Crystal & Space group & Functional & Result \\
\hline
C$_{2}$H$_{3}$CuN$_{4}$S & P2$_{1}$/c & r2SCAN+rVV10 & hole DOS effective mass 2.3 m₀; VB effective density of states at room temperature 8.8e+19 cm⁻³; E(VB) − E(VB−1) 0.03 eV \\
Ce2NI3 & C2/m & r2SCAN+rVV10 & hole DOS effective mass 10 m₀; VB effective density of states at room temperature 8.5e+20 cm⁻³; energy separation to the next valence band of the same spin 0.05 eV \\
PbCdOF$_{2}$ & Cmcm & r2SCAN+rVV10 & hole DOS effective mass 2.2 m₀; VB effective density of states at room temperature 8.2e+19 cm⁻³; E(VB) − E(VB−1) 0.22 eV \\
SnS & Cmc2$_{1}$ & r2SCAN+rVV10 & hole DOS effective mass 0.65 m₀; VB effective density of states at room temperature 1.3e+19 cm⁻³; E(VB) − E(VB−1) 0.61 eV \\
CuTiPSe$_{5}$ & P$\bar{1}$ & r2SCAN+rVV10 & hole DOS effective mass 4.6 m₀; VB effective density of states at room temperature 2.5e+20 cm⁻³; E(VB) − E(VB−1) 0.00 eV \\
C7H3CdNO4 & P21/c & r2SCAN+rVV10 & hole DOS effective mass 13 m₀; VB effective density of states at room temperature 1.1e+21 cm⁻³; E(VB) − E(VB−1) 0.00 eV \\
Bi$_{2}$OF$_{4}$ & C2/c & DFT (r2SCAN) & hole DOS effective mass 6.2 m₀; VB effective density of states at room temperature 3.8e+20 cm⁻³; E(VB) − E(VB−1) 0.27 eV \\
RbTaOBr$_{2}$Cl$_{2}$ & C2 & r2SCAN+rVV10 & hole DOS effective mass 2.1 m₀; VB effective density of states at room temperature 7.8e+19 cm⁻³; E(VB) − E(VB−1) 0.16 eV \\